Simulation summary

1. NH2 adsorbed on GaN(0001) with 3/4 ML Cl (three Cl per four top Ga atoms), not dissociated, surface concentration 0.95E14 cm-2: HSE06-D3//r2SCAN+rVV10 (remark: not checked against measurements; distant slab atoms move, so it may depend on the cell's size; the slab has an unscreened polarization field) adsorption energy, negative when adsorption is favourable -1.56 eV
2. Co(iPr-dad)2 adsorbed on Co/Si-terminated CoSi(100) precovered with 3.8 I per nm², 1.56 nm² cell, iPr-dad: 1,4-diisopropyl-1,4-diazabutadiene: r2SCAN+rVV10//rev-vdW-DF2 (remark: the same calculation in rev-vdW-DF2 missed its lab check on clean surfaces; the energy of spin polarization is rev-vdW-DF2's; the search may have missed a lower arrangement of the layer; the slab's lower magnetic state isn't used) surface binding energy of the adsorbate, E_b (negative if bound) -2.24 eV
3. Ta(NMe2)5 adsorbed on bare wurtzite ZnO(10-10), coverage 0.54 per nm², intact: RPBE-D3//r2SCAN+rVV10 (remark: not checked against measurements) adsorption energy, negative when adsorption is favourable -2.38 eV
4. adsorption structure of SF4 on bare, non-hydroxylated m-ZrO2(-111), not dissociated, surface concentration 0.75E14 cm-2: HSE06-D3//r2SCAN+rVV10 (remark: not checked against measurements; at best metastable, as a reacted form is lower in r2SCAN+rVV10) adsorption energy, negative when adsorption is favourable -0.76 eV
5. N2O adsorbed on chlorinated rutile TiO2(110), with 2.6 terminal Cl and 2.6 bridging Cl per nm², coverage 0.87 per nm², intact: HSE06-D3//r2SCAN+rVV10 (remark: not checked against measurements; depends on the slab's thickness) adsorption energy, negative when adsorption is favourable -0.57 eV
6. PH3 on hydroxylated α-Al2O3(0001) (5.1 terminal OH, 5.1 bridging OH per nm²), not dissociated, surface concentration 0.73E14 cm-2: rev-vdW-DF2//r2SCAN+rVV10 (remark: not checked against measurements) adsorption energy, negative when adsorption is favourable -0.34 eV
7. IrF6 adsorbate on the IrAl(110) slab with mixed Al–Ir termination and a pre-existing adlayer of 3.9 C2H5 units per nm², cell cross-section 1.02 nm^2: optB88-vdW//rev-vdW-DF2 (remark: the same calculation in rev-vdW-DF2 missed its lab check on clean surfaces) surface binding energy of the adsorbate, E_b (negative if bound) -5.10 eV
8. adsorbed C2H4 on clean GaAs(110), not dissociated, surface concentration 0.74E14 cm-2: r2SCAN+rVV10 (remark: this method missed its lab check) adsorption energy, negative when adsorption is favourable -0.52 eV
9. RhCl(CO)2 on the (111) surface of rhodium precovered with 15.9 zinc atoms per nm², cell cross-section 1.01 nm^2: r2SCAN+rVV10//rev-vdW-DF2 (remark: the same calculation in rev-vdW-DF2 missed its lab check on clean surfaces; it may split as it lands; the slab's lower magnetic state isn't used) surface binding energy of the adsorbate, E_b (negative if bound) -2.55 eV, change in adsorption energy relative to the clean surface (positive = weaker binding) 1.59 eV
10. atomic bromine adsorbed on molybdenum (321) with bromine preadsorbed at 7.2 atoms/nm², cell cross-section 1.11 nm^2: rev-vdW-DF2 (remark: this method missed its lab check on clean surfaces) surface binding energy of the adsorbate, E_b (negative if bound) -3.34 eV, change in adsorption energy relative to the clean surface (positive = weaker binding) 0.91 eV
11. NH2 adsorbed on α-cristobalite SiO2(101) with 4.9 NH2 per nm², not dissociated, surface concentration 0.61E14 cm-2: ωB97M-V//r2SCAN+rVV10 (remark: not checked against measurements; the surface is metastable, as it has a lower form) adsorption energy, negative when adsorption is favourable -0.42 eV
12. CH4 adsorbed on Si-terminated NbSi2(10-12) precovered with 3.9 Cl per nm², cell cross-section 1.53 nm^2: optB88-vdW//rev-vdW-DF2 (remark: the same calculation in rev-vdW-DF2 missed its lab check on clean surfaces) surface binding energy of the adsorbate, E_b (negative if bound) -0.21 eV, change in adsorption energy relative to the clean surface (positive = weaker binding) -0.03 eV
13. atomic Cl adsorbed on Si-terminated PtSi(011) (axes b < a < c) precovered with 7.6 Pt per nm², 1.58 nm² cell: RPBE//rev-vdW-DF2 (remark: the same calculation in rev-vdW-DF2 missed its lab check on clean surfaces; the surface itself rearranges; the layer has a lower arrangement that the search missed) surface binding energy of the adsorbate, E_b (negative if bound) -3.17 eV, change in adsorption energy relative to the clean surface (positive = weaker binding) 0.32 eV
14. HBr on the 2×1 Ge(100) surface, each dimer half SH- and half H-terminated, with the SH ends all on one side of the row, not dissociated, surface concentration 0.78E14 cm-2: rev-vdW-DF2//r2SCAN+rVV10 (remark: not checked against measurements) adsorption energy, negative when adsorption is favourable -0.33 eV
15. AlCl adsorbate on the RhAl(110) slab with mixed Al–Rh termination and a pre-existing O adlayer of 8.9 atoms/nm², cell cross-section 1.01 nm^2: rev-vdW-DF2 (remark: this method missed its lab check on clean surfaces; the surface itself rearranges; the layer rearranges into a higher form than its reference, and a lower one may exist; may include a further rebuilding of the surface) surface binding energy of the adsorbate, E_b (negative if bound) -4.51 eV, change in adsorption energy relative to the clean surface (positive = weaker binding) -1.48 eV
16. trisilylamine adsorbed on bare Cu(100), coverage 0.99 per nm², intact: rev-vdW-DF2 (remark: the same calculation in r2SCAN+rVV10 missed its lab check; at best metastable, as a reacted form is lower in r2SCAN+rVV10) adsorption energy, negative when adsorption is favourable -0.96 eV
17. Al(acac)I2/NiAl(100) (Al-terminated), acac: acetylacetonate: rev-vdW-DF2 (remark: this method missed its lab check) surface binding energy of the adsorbate, E_b (negative if bound) -3.75 eV, formation energy (reference states: Al(s), CH4(g), H2O(g), HI(g), H2(g)) -2.33 eV
18. CH3 adsorbed on Si-terminated CoSi2(111) precovered with 5.4 CH3 per nm², 1.12 nm² cell: r2SCAN+rVV10//rev-vdW-DF2 (remark: the same calculation in rev-vdW-DF2 missed its lab check on clean surfaces; the surface itself rearranges; the layer rearranges into a lower form than its reference) surface binding energy of the adsorbate, E_b (negative if bound) -2.55 eV, change in adsorption energy relative to the clean surface (positive = weaker binding) -0.21 eV
19. adsorbed N2 on clean In0.5Ga0.5As(110), not dissociated, surface concentration 0.69E14 cm-2: rev-vdW-DF2//r2SCAN+rVV10 (remark: the same calculation in r2SCAN+rVV10 missed its lab check; the alloy is an ordered stand-in) adsorption energy, negative when adsorption is favourable -0.13 eV
20. HBr(ads) on a-Ta2O5, OH site density 4.7 /nm², not dissociated, surface concentration 0.79E14 cm-2: ωB97M-V//r2SCAN+rVV10 (remark: not checked against measurements; one small patch, and a learned potential made the glass; the surface is metastable, as it has a lower form; at best metastable, as a reacted form is lower in r2SCAN+rVV10) adsorption energy, negative when adsorption is favourable -0.40 eV
21. MeOH adsorbed on bare 4H-SiC(11-20), not dissociated, surface concentration 0.93E14 cm-2: ωB97M-V//r2SCAN+rVV10 (remark: the same calculation in r2SCAN+rVV10 missed its lab check; at best metastable, as a reacted form is lower in r2SCAN+rVV10) adsorption energy, negative when adsorption is favourable -1.79 eV
22. CO adsorbed on bare rutile GeO2(110), coverage 0.93 per nm², intact: RPBE-D3//r2SCAN+rVV10 (remark: depends on the slab's thickness) adsorption energy, negative when adsorption is favourable -0.40 eV
23. CH3CH2OH adsorbed on Ru(0001) precovered with 3.1 Me-amd per nm², 1.59 nm² cell, Me-amd: N,N'-dimethylacetamidinate: optB88-vdW//rev-vdW-DF2 (remark: the same calculation in rev-vdW-DF2 missed its lab check on clean surfaces) surface binding energy of the adsorbate, E_b (negative if bound) -0.53 eV
24. MoO2Br2 adsorbed on the H-precovered (7.3 nm⁻²), Si-terminated (112) surface of tetragonal MoSi2, cell cross-section 1.24 nm^2: RPBE//rev-vdW-DF2 (remark: the same calculation in rev-vdW-DF2 missed its lab check on clean surfaces; the surface itself rearranges; the layer rearranges into a higher form than its reference, and a lower one may exist) surface binding energy of the adsorbate, E_b (negative if bound) -0.87 eV
25. ZrCl4 adsorbed on bare Nb(110), coverage 0.81 per nm², intact: rev-vdW-DF2 (remark: the same calculation in r2SCAN+rVV10 missed its lab check; partly dissociated, with a bond stretched by over 18%) adsorption energy, negative when adsorption is favourable -3.53 eV
26. HfCp(NMe2)3 adsorbed on amorphous HfO2 with 6.7 F per nm², coverage 0.84 per nm², intact: HSE06-D3//r2SCAN+rVV10 (remark: not checked against measurements; one small patch, and a learned potential made the glass; the surface is metastable, as it has a lower form) adsorption energy, negative when adsorption is favourable -2.44 eV
27. WCl5 adsorbed on the clean p(2×2) Si0.5Ge0.5(100) surface with buckled dimers, not dissociated, surface concentration 0.82E14 cm-2: rev-vdW-DF2//r2SCAN+rVV10 (remark: the same calculation in r2SCAN+rVV10 missed its lab check; distant slab atoms move, so it may depend on the cell's size; one random arrangement of the alloy; at best metastable, as a reacted form is lower in r2SCAN+rVV10) adsorption energy, negative when adsorption is favourable -1.84 eV
28. SiH3(NMe2) adsorbed on AlN(0001), with three F for every four top Al atoms, not dissociated, surface concentration 1.00E14 cm-2: rev-vdW-DF2//r2SCAN+rVV10 (remark: not checked against measurements; the slab has an unscreened polarization field; a bond of the surface opens) adsorption energy, negative when adsorption is favourable -1.80 eV
29. Cu(hfac)(vtms) adsorbed on Al-terminated θ-CuAl2(001) precovered with 1.6 hfac per nm², 1.83 nm² cell, hfac: hexafluoroacetylacetonate, vtms: vinyltrimethylsilane, SiC5H12: r2SCAN+rVV10//rev-vdW-DF2 (remark: the same calculation in rev-vdW-DF2 missed its lab check on clean surfaces; the surface itself rearranges; the layer rearranges into a higher form than its reference, and a lower one may exist) surface binding energy of the adsorbate, E_b (negative if bound) -2.90 eV
30. SiMe3Cl adsorbed on hydroxylated tetragonal SrTiO3(001), SrO-ended, with 3.3 OH that bridge two Sr and 3.3 lattice OH per nm², not dissociated, surface concentration 0.83E14 cm-2: rev-vdW-DF2//r2SCAN+rVV10 (remark: not checked against measurements; the real surface's reconstruction is left out; the surface is metastable, as it has a lower form; at best metastable, as a reacted form is lower in r2SCAN+rVV10) adsorption energy, negative when adsorption is favourable -0.48 eV
31. atomic I adsorbed on Si-terminated C54-TiSi2(111) precovered with 5.9 I per nm², cell cross-section 1.36 nm^2: RPBE//rev-vdW-DF2 (remark: the same calculation in rev-vdW-DF2 missed its lab check on clean surfaces; the surface itself rearranges; the layer has a lower arrangement that the search missed) surface binding energy of the adsorbate, E_b (negative if bound) -1.09 eV, change in adsorption energy relative to the clean surface (positive = weaker binding) 0.88 eV
32. BHF2 adsorbed on the Pt (111) facet: RPBE//rev-vdW-DF2 (remark: the same calculation in rev-vdW-DF2 missed its lab check; some starts fell apart, so it may be short-lived) surface binding energy of the adsorbate, E_b (negative if bound) 0.05 eV, energy of formation from HF(g), BH3(g) and H2(g) -2.67 eV